ZnIn2Se4 (zinc indium selenide) (space group P-42m) / r2SCAN+rVV10 / B_0 43 GPa
Ba8 O1 Rh2 (space group C2/m) / r2SCAN+rVV10 / B_0 15 GPa
Hf1 Ir1 Mo1 Nb1 (space group F-43m) / r2SCAN meta-GGA / B_0 229 GPa
BaAl(BO3)F2 (BABF) (space group P-62c) / r2SCAN meta-GGA / B_0 79 GPa
LaMn4Sn6 (space group I-42m) / r2SCAN meta-GGA / B_0 46 GPa
Bi1 Ga1 Se5 Sr2 (space group Cmc2_1) / r2SCAN+rVV10 / B_0 45 GPa
ordered Ba0.5Ca0.5N2 (space group C2) / r2SCAN meta-GGA / B_0 56 GPa
Ba2Zn2As2O (space group C2/m) / r2SCAN meta-GGA / B_0 56 GPa
Au1 Fe2 Ni1 (space group P4/mmm) / r2SCAN meta-GGA / B_0 179 GPa
Mg1 O6 Si1 Te1 (space group P-31c) / r2SCAN meta-GGA / B_0 149 GPa
La2NiPdGe2 (space group P-6m2) / r2SCAN meta-GGA / B_0 91 GPa
Co1 Sn2 Sr1 (space group Cmcm) / r2SCAN meta-GGA / B_0 52 GPa